{"formula": "Ca₈O₇(O₂)", "sg": "Immm, no. 71", "case": "(013) facet", "xc": "r2SCAN+rVV10", "surface formation energy [J/m²]": 1.3}
{"formula": "(011)-oriented Cu₃Se₂ surface", "sg": "Imma, no. 74", "xc": "r2SCAN", "remark": "perhaps lowered by a distortion", "surface formation energy [J/m²]": 0.4}
{"formula": "(001)-oriented Mn₈Sn₅ surface", "sg": "Pnma, no. 62", "xc": "r2SCAN", "surface formation energy [J/m²]": 0.9}
{"formula": "matlockite (PbClF)", "sg": "P4/nmm, no. 129", "case": "(001) facet", "xc": "r2SCAN+rVV10", "surface formation energy [J/m²]": 0.3}
{"formula": "(113)-oriented Nb₄Al surface", "sg": "Fmmm, no. 69", "xc": "r2SCAN", "surface formation energy [J/m²]": 2.3}
{"formula": "(116)-oriented MgZnSn₂As₄ surface", "sg": "I-4, no. 82", "xc": "r2SCAN+rVV10", "surface formation energy [J/m²]": 0.8}
{"formula": "K4Ba(CN2)2S", "sg": "I4/mmm", "case": "(001) surface", "xc": "r2SCAN", "remark": "perhaps lowered by a distortion", "surface formation energy [J/m²]": 0.2}
{"formula": "(321)-oriented Y₃Sb₅O₁₂ surface", "sg": "I-43m, no. 217", "xc": "r2SCAN", "remark": "may be polar", "surface formation energy [J/m²]": 0.9}
{"formula": "Rh3Bi14", "sg": "Fddd", "case": "(111) surface", "xc": "r2SCAN+rVV10", "surface formation energy [J/m²]": 0.4}
{"formula": "HgBe2Te3", "sg": "Cc", "case": "(22-1) surface", "xc": "r2SCAN+rVV10", "surface formation energy [J/m²]": 0.5}
{"formula": "(13-1)-oriented WSi₂ surface", "sg": "C2/c, no. 15", "xc": "r2SCAN", "surface formation energy [J/m²]": 2.1}
{"formula": "(061)-oriented Hf₂Cu₂Ga₃ surface", "sg": "Cmcm, no. 63", "xc": "r2SCAN", "surface formation energy [J/m²]": 1.7}